Computed values

amorphous indium zinc oxide with an atomic In:Zn ratio of 1:1, O atom (bonded to 4 In; 3.48 Å from the defect) at an O vacancy (charge +2; the missing O was bonded to 3 In and 1 Zn; nearest metals In at 2.1 Å, Zn at 2.5 Å, In at 2.6 Å, In at 2.6 Å and In at 3.5 Å)
functional: DFT-r2SCAN
remark: not checked against measurements; a learned potential made the glass; includes a lasting rearrangement of the glass; without the cell's charged background, about 0.2 eV higher per unit of positive charge; with the core hole its sign may differ
O 1s XPS binding energy shift (initial-state approximation) referenced to the mean of all O sites in the defect-free film: -0.57 eV
initial-state O 1s core-level shift (CLS) from the same atom's binding energy in the pristine structure: -0.54 eV

gas-phase reaction Ga(NEtMe) → Ga + NEtMe
functional: r2SCAN-D4//PBE0-D3(BJ)
remark: not checked against measurements
bond dissociation enthalpy (BDE) at 298 K: 290.1 kJ mol⁻¹

hexagonal BaAg5 (space group P6/mmm), r2SCAN structure
functional: LAK + Boltzmann transport with a constant mean free path
remark: not checked against measurements
orbital magnetoresistance with the field perpendicular to the current (three-axis average, field × mean free path = 100 T nm): 4.2 %
orbital magnetoresistance with the field perpendicular to the current (three-axis average, field × mean free path = 1000 T nm): 74 %
orbital Δρ∥/ρ0 averaged over three axes at Bℓ = 100 T·nm: 2.0 %
orbital Δρ∥/ρ0 averaged over three axes at Bℓ = 1000 T·nm: 34 %

HfSiO4 in the amorphous state, reaction Hf-O + NH3 → Hf-NH2 + H-O of one molecule with one Hf-O bond, at one 2.16 Å bond picked as typical, with the attacked Hf bonded to 7 O, and the leaving O to 3 Hf at angles of 90° and 147° to the bond
functional: r2SCAN+rVV10
remark: not checked against measurements; a learned potential made the glass; other bonds change too; the search is unsure in glasses with a metal
pre-reaction complex (PRC) formation energy from the free gas molecule and the empty glass host: -0.92 eV

Si(nPr)(OMe)3 adsorbed on bare Ru(0001), coverage 0.63 per nm², intact
functional: r2SCAN+rVV10
energy cost of deforming the surface to its adsorbed geometry: 0.07 eV
adsorbate contribution to the deformation energy: 0.22 eV
E_int between the deformed adsorbate and surface: -2.22 eV
dispersion component of the adsorption energy from the nonlocal correlation functional: -0.92 eV

anatase (titania), K_{i} center
functional: r2SCAN with HSE06 band edges + a hydrogenic model with r2SCAN's band mass
remark: a lower state may be missing; the host's gap is unsure
(0/+) CTL above the VBM: 3.63 eV
(0/+) CTL below the CBM: 0.00 eV

baddeleyite-type hafnia, Sr_{Hf} center, net spin 0 μB at charge 0 and 1 μB at charge -1, in a metastable form at charge -1
functional: DFT-HSE06
remark: one charge is never the lowest (negative U); one vibration describes it poorly; from an extrapolated curve; such values missed their lab check
Huang–Rhys factor in charge state 0, starting from the geometry of charge state -1: 36

a free-standing (011) film of 8 cation layers cut from monoclinic (P21/c) Hf0.5Zr0.5O2, Hf and Zr in alternate planes, at +1.5% biaxial strain, bare
functional: one-shot HSE06 on r2SCAN+rVV10 orbitals and geometries
remark: this method missed its lab check; the k-mesh can miss a band edge
E_vac − E_VBM(bulk) on the side with the higher vacuum level: 6.95 eV
ionization energy (IE) from the bulk VBM to the lower of the two faces' vacuum levels: 6.91 eV

aluminum nitride, N_{Al} center, charge -3, spin 1/2, about C1 symmetry
functional: r2SCAN on HSE06 geometries
net spin magnetization summed over all Al sites: 0.07 electrons
net spin magnetization summed over all N sites: 0.93 electrons

adsorbed NHNH on N/Ti-terminated TiN(100)
functional: r2SCAN+rVV10//rev-vdW-DF2
remark: the same calculation in rev-vdW-DF2 missed its lab check on binding energies
harmonic ΔG_ads at 200 °C, 10 Pa: -1.02 eV
harmonic ΔG_ads at 300 °C, 10 Pa: -0.77 eV
harmonic ΔG_ads at 400 °C, 10 Pa: -0.52 eV

polar orthorhombic (Pca21) ZrO2 with Ti on 12.5% of the cation sites, stress-free, one quasi-random Zr28Ti4O64 cell, single domain, axis 1 the long one and 3 along the polarization as counted from fluorite
functional: DFT (LDA)
remark: not checked against measurements
elastic constant C11: 360 GPa
elastic constant C22: 384 GPa
elastic constant C33: 363 GPa
elastic constant C23: 123 GPa
elastic constant C13: 103 GPa
elastic constant C12: 143 GPa

bare Ru(0001) versus methylated amorphous SiO2 (a model of SiOCH), with 2.8 Si-CH3 and 1.4 OH per nm², initial uptake of tricarbonyl(2,3-dimethylbutadiene)ruthenium after the inhibitor trimethoxy(propyl)silane (100 Pa; a full layer wherever it stays), precursor at 10 Pa
functional: transition-state theory on rev-vdW-DF2//r2SCAN+rVV10 (no better than guessing on published processes)
remark: this method missed its lab check on sticking probabilities; first steps on ideal surfaces, not a film's selectivity; one patch of a glass that a learned potential made; the slab may have a lower form; this approach missed its lab check on selectivity; uptake on Ru(0001) may be too high; uptake on SiOCH may be too low
log10 of the ratio of the uptake rate on Ru(0001) to that on SiOCH at 150 °C: -6.3

PF* + * → F* + P* on Rh(211), with * a surface site
functional: r2SCAN+rVV10//rev-vdW-DF2
remark: not checked against measurements; the slab's lower magnetic state isn't used
energy of reaction with all species adsorbed separately: 0.00 eV

amorphous In-Ga-Zn-O (In:Ga:Zn = 3:1:2), O atom (neighbours Zn at 1.98 Å (which has 4 O), In at 2.16 Å (5 O), In at 2.17 Å (6 O), In at 2.59 Å (5 O)), defect-free, quenched sample 2, 1 eV broadening, energy scale calibrated to ZnO's measured peak
functional: r2SCAN with a full core hole
remark: such values missed their lab check; a learned potential made the glass
O K-edge onset energy (σ = 0.25 Mb): 531.16 eV
O K-edge XAS centroid (528–548 eV): 538.40 eV
1st peak energy in O K-XANES (of 2 peaks): 536.9 eV
absorption peak position E_peak at the O K edge (peak 2 of 2): 545.8 eV

the gas-phase dissociative electron attachment e⁻ + NHCl2 → NHCl + Cl⁻
functional: r2SCAN-D4//ωB97X-D3(BJ)
remark: not checked against measurements
reaction threshold energy from thermochemistry at 0 K: -1.70 eV

Ga-site Al in free-standing GaTe single layer
functional: r2SCAN+rVV10
remark: not checked against measurements
formation energy when neutral (from fcc Al and solid Ga): -0.11 eV